Simulation summary

Task: estimate the PBEsol on r2SCAN+rVV10 geometries result for a slab model of the orthorhombic Pca21 Hf0.5Zr0.5O2 (111) surface (free-standing, 6 cation layers) (polar axis c, Hf and Zr in alternate planes, with 1 × (OH⁻ added on the positive face and H⁺ added on the negative face), doped with 2 Y for Hf and 1 O vacancy per 45 Å² cell, dopants in the middle layers) (remark: not checked against measurements; the doped film is only metastable).
Answer: doping reaction energy (reactant: bixbyite Y2O3, by-product: monoclinic HfO2) 0.283 eV per Y